DFT results

According to HSE06+D3, a two-dimensional structure of InSeF (space group C2/m, #12) (thickness 1 layer) has a mean nearest-neighbour distance of 2.275 Å, a thickness between the outermost atoms of 3.490 Å, a unit-cell parameter a of 3.899 Å and a unit-cell edge length b of 5.849 Å. At the r2SCAN meta-GGA level, the (100) surface of Ta2CoSi2 (space group C2/m) (4.2 Å film) shows a mean nearest-neighbour distance of 2.418 Å, a slab thickness between the outermost nuclei of 3.773 Å and a smallest interatomic separation of 2.181 Å. According to r2SCAN meta-GGA, YTi2Co3(110) surface (space group P4/mmm, #123) (d_slab = 4.2 Å) has a mean nearest-neighbour distance of 2.357 Å, a slab thickness between the outermost nuclei of 2.640 Å and a smallest interatomic separation of 2.219 Å. According to r2SCAN meta-GGA, the (110) surface of TiPt2CuAl2 (space group P2/m) (7.5 Å film) has a mean nearest-neighbour distance of 2.468 Å, a slab thickness between the outermost nuclei of 5.822 Å and a smallest interatomic separation of 2.438 Å. According to r2SCAN+D3(BJ), a two-dimensional structure of SnHgSe2 (space group R3m, #160) (thickness 1 layer) has a mean nearest-neighbour distance of 2.677 Å, a thickness between the outermost atoms of 5.071 Å and a unit-cell parameter a of 4.217 Å. According to r2SCAN meta-GGA, the (100) surface of ZrPd7As2 (space group I4/mmm) (4.0 Å film) has a mean nearest-neighbour distance of 2.522 Å, a slab thickness between the outermost nuclei of 2.538 Å and a smallest interatomic separation of 2.467 Å. According to HSE06 hybrid DFT, Ca2MoN3(001) surface (space group P-1, #2) (d_slab = 11.8 Å) has a mean nearest-neighbour distance of 2.012 Å, a slab thickness between the outermost nuclei of 10.86 Å and a smallest interatomic separation of 1.763 Å. At the GGA-PBEsol level, HfZr3Sb2P2(11-20) surface (space group P3m1, #156) (d_slab = 7.6 Å) shows a mean nearest-neighbour distance of 2.588 Å, a slab thickness between the outermost nuclei of 6.072 Å and a smallest interatomic separation of 2.455 Å. At the r2SCAN meta-GGA level, the (101) surface of Cr3Mn4 (space group I4/mmm) (8.2 Å film) shows a mean nearest-neighbour distance of 2.269 Å, a slab thickness between the outermost nuclei of 7.284 Å and a smallest interatomic separation of 2.182 Å. According to r2SCAN meta-GGA, CoCu(11-20) surface (space group R-3m, #166) (d_slab = 6.2 Å) has a mean nearest-neighbour distance of 2.381 Å, a slab thickness between the outermost nuclei of 4.904 Å and a smallest interatomic separation of 2.326 Å. At the HSE06 hybrid DFT level, Cd3S2Te(11-20) surface (space group P3m1, #156) (d_slab = 10.7 Å) shows a mean nearest-neighbour distance of 2.554 Å, a slab thickness between the outermost nuclei of 9.745 Å and a smallest interatomic separation of 2.459 Å. According to r2SCAN meta-GGA, Y2SbTe(110) surface (space group P4/mmm, #123) (d_slab = 15.3 Å) has a mean nearest-neighbour distance of 3.032 Å, a slab thickness between the outermost nuclei of 12.74 Å and a smallest interatomic separation of 2.940 Å. At the r2SCAN meta-GGA level, the (100) surface of Hf4VGa3 (space group I4/mcm) (10.4 Å film) shows a mean nearest-neighbour distance of 2.702 Å, a slab thickness between the outermost nuclei of 9.555 Å and a smallest interatomic separation of 2.583 Å. At the HSE06 hybrid DFT level, ScWN3(001) surface (space group P21/m, #11) (d_slab = 15.0 Å) shows a mean nearest-neighbour distance of 1.905 Å, a slab thickness between the outermost nuclei of 13.31 Å and a smallest interatomic separation of 1.785 Å. According to r2SCAN meta-GGA, Fe4Pt2Pd2Ni(100) surface (space group C2/m, #12) (d_slab = 21.5 Å) has a mean nearest-neighbour distance of 2.567 Å, a slab thickness between the outermost nuclei of 20.64 Å and a smallest interatomic separation of 2.445 Å. At the r2SCAN meta-GGA level, Sc2ZrCo3(101) surface (space group P4/mmm, #123) (d_slab = 11.8 Å) shows a mean nearest-neighbour distance of 2.644 Å, a slab thickness between the outermost nuclei of 10.78 Å and a smallest interatomic separation of 2.531 Å. According to r2SCAN+D3(BJ), a two-dimensional structure of BiSb3SeTe5 (space group Cm, #8) (2 ML) has a mean nearest-neighbour distance of 2.940 Å, a thickness between the outermost atoms of 17.83 Å and a mean interlayer d-spacing of 10.33 Å. At the r2SCAN meta-GGA level, La3Co2Si2N3(100) surface (space group I4/mmm, #139) (d_slab = 3.8 Å) shows a mean nearest-neighbour distance of 2.089 Å, a slab thickness between the outermost nuclei of 2.979 Å and a smallest interatomic separation of 1.772 Å. At the GGA-PBEsol level, a (10-10)-oriented film of CsMo3Te3 (about 9 Å thick, with potassium in place of the outermost cesium) shows a mean nearest-neighbour distance of 2.817 Å, a thickness between the outermost atoms of 6.058 Å and a substituent–host nearest-neighbor distance in the film of 3.436 Å. At the r2SCAN meta-GGA level, the (001) surface of AuAsTe (space group C2/m) (13.1 Å film) shows a mean nearest-neighbour distance of 2.554 Å, a slab thickness between the outermost nuclei of 11.85 Å and a smallest interatomic separation of 2.477 Å. At the r2SCAN meta-GGA level, MgZrPdZn(110) surface (space group F-43m, #216) (d_slab = 18.3 Å) shows a mean nearest-neighbour distance of 2.762 Å, a slab thickness between the outermost nuclei of 16.20 Å and a smallest interatomic separation of 2.647 Å. According to r2SCAN meta-GGA, Ba2YS3(10-10) surface (space group P-3m1, #164) (d_slab = 14.4 Å) has a mean nearest-neighbour distance of 2.907 Å, a slab thickness between the outermost nuclei of 13.54 Å and a smallest interatomic separation of 2.656 Å. According to GGA-PBEsol, Rh3Ni(100) surface (space group I4/mmm, #139) (d_slab = 5.6 Å) has a mean nearest-neighbour distance of 2.560 Å, a slab thickness between the outermost nuclei of 3.604 Å and a smallest interatomic separation of 2.529 Å. At the r2SCAN meta-GGA level, Rh(0001) surface (space group R-3m, #166) (d_slab = 4.4 Å) shows a mean nearest-neighbour distance of 2.621 Å, a slab thickness between the outermost nuclei of 2.111 Å and a smallest interatomic separation of 2.621 Å. According to r2SCAN meta-GGA, Ta2Mo(100) surface (space group C2/m, #12) (d_slab = 12.0 Å) has a mean nearest-neighbour distance of 2.688 Å, a slab thickness between the outermost nuclei of 10.49 Å and a smallest interatomic separation of 2.500 Å. At the GGA-PBEsol level, a (10-10)-oriented film of Ca2Ag (about 7 Å thick, with lanthanum in place of the outermost calcium) shows a mean nearest-neighbour distance of 3.031 Å, a thickness between the outermost atoms of 5.414 Å and a substituent–host nearest-neighbor distance in the film of 3.076 Å. At the HSE06 hybrid DFT level, K3Cl2I(11-20) surface (space group P-3m1, #164) (d_slab = 9.2 Å) shows a mean nearest-neighbour distance of 3.138 Å, a slab thickness between the outermost nuclei of 7.750 Å and a smallest interatomic separation of 3.058 Å. At the r2SCAN meta-GGA level, the (110) surface of Ca2Mg3Y (space group P4/mmm) (5.4 Å film) shows a mean nearest-neighbour distance of 3.202 Å, a slab thickness between the outermost nuclei of 2.843 Å and a smallest interatomic separation of 3.124 Å. At the r2SCAN meta-GGA level, the (11-20) surface of K4MgCdSn2 (space group P-6m2) (10.4 Å film) shows a mean nearest-neighbour distance of 3.176 Å, a slab thickness between the outermost nuclei of 8.745 Å and a smallest interatomic separation of 2.795 Å. At the r2SCAN meta-GGA level, MgRh2Si(001) surface (space group Cmcm, #63) (d_slab = 10.5 Å) shows a mean nearest-neighbour distance of 2.426 Å, a slab thickness between the outermost nuclei of 9.754 Å and a smallest interatomic separation of 2.277 Å. At the r2SCAN meta-GGA level, the (010) surface of Ca2PdCuAl4 (space group Amm2) (6.2 Å film) shows a mean nearest-neighbour distance of 2.641 Å, a slab thickness between the outermost nuclei of 4.173 Å and a smallest interatomic separation of 2.504 Å. According to r2SCAN meta-GGA, Ti5Pd(100) surface (space group Cmmm, #65) (d_slab = 4.4 Å) has a mean nearest-neighbour distance of 2.620 Å, a slab thickness between the outermost nuclei of 2.416 Å and a smallest interatomic separation of 2.529 Å.